DFT results

gaseous TeF, name: tellurium monofluoride by ωB97X-D3(BJ) → d(Te–F) 1.907 Å
gaseous TeF2, name: tellurium difluoride by ωB97X-D3(BJ) → Te–F distance (center to ligand) 1.891 Å, fluorine–tellurium–fluorine angle 95 °